[DFT (r2SCAN)] U5P2S3 in R-3m, No. 166, anion: P: energy of hydrolysis to PH3 = -1.34 eV per H₂O